rev-vdW-DF2 predicts that the reaction Mo(CH2CHCH2)Cp(CO)2* → Mo(CH2CHCH2)Cp(CO)* + CO* on Mo(321) precovered with 1.8 (Cp) per nm² (surface cell area 1.67 nm²) has a d<sub>TS</sub>(Mo-C), breaking bond of 3.23 Å, a TS imaginary mode frequency with a frozen slab (absolute value) of 117 cm^-1, a net atomic Bader charges summed over the adsorbate in the transition state of -3.20 e and a ΔZPE‡ (forward) of -0.01 eV.